Computed values

Compound  Method  Share of the positive part of the expansion at 300 K that modes with a negative Grüneisen parameter cancel, by r2SCAN [%]
griceite (lithium fluoride)  r2SCAN+rVV10  0.0